Ag$_3$SbSe$_3$ (space group #161) / HISS+SOC / theoretical energy gap: 1.8 eV
Zn2PN3 (space group Cmc21), +2% biaxial strain in the (010) plane, other dimensions held / DFT-r2SCAN / ΔE vs. the undeformed cell: 11.59 meV per atom / average in-plane stress (σ$_{xx}$ + σ$_{yy}$)/2 (tensile > 0): 8.515 GPa
TiTa2Si6 (space group C222) / DFT-PBEsol / lowest zone-center optical phonon frequency (negative if imaginary): 103.5 cm⁻¹ / electron-phonon mass enhancement parameter λ: 0.173 / mean free path of electrons at room temperature: 20.83 nm
ordered ZnAl$_{0.5}$In$_{1.5}$O$_4$ (space group #166) / DFT-PBEsol / static relative permittivity: 12
Au$_2$Ag$_2$La (space group #71) / DFT-PBEsol / near-Fermi-level density of states (DOS, window half-width ≈ 0.4 eV): 0.416 states/eV per atom / polycrystalline shear modulus in the Voigt-Reuss-Hill approximation: 16.81 GPa / isotropic Young's modulus in the Voigt–Reuss–Hill (VRH) scheme: 47.76 GPa / highest Γ-point phonon frequency of the simulation cell: 199.3 cm⁻¹ / Poisson's ratio (Voigt–Reuss–Hill average): 0.420 / longitudinal sound velocity v$_l$ (polycrystalline): 3.209 km/s
PbPdF$_6$ (space group #148), -1% biaxial strain in the (0001) plane / DFT-PBEsol / theoretical energy gap: 1.6 eV
AlYGe (space group #63) / DFT-r2SCAN / near-Fermi-level density of states (DOS, window half-width ≈ 0.2 eV): 0.242 states/eV per atom / Drude plasma energy ħω_p averaged over directions: 3.529 eV / ⟨ρλ⟩ (orientational average): 26.06 10⁻¹⁶ Ω m²
ScAcTeO$_6$ (space group #149) / DFT-r2SCAN / V/N: 15 Å3/atom
HgZnSe2 (space group R3m) / r2SCAN+rVV10 / V/N: 26 Å3/atom
Mo$_2$O$_3$ (space group #167), +1% uniaxial strain along [11-20] / PET-MAD-S 1.6 (machine-learned potential) / V/N: 10 Å3/atom
FrAgCu₂Se₂ (space group C2/m) / DFT-PBEsol / V/N: 31 Å3/atom
Al$_2$BaS$_4$ (space group #40) / DFT-PBEsol (remark: doubtful) / effective mass of electrons: 0.95 m0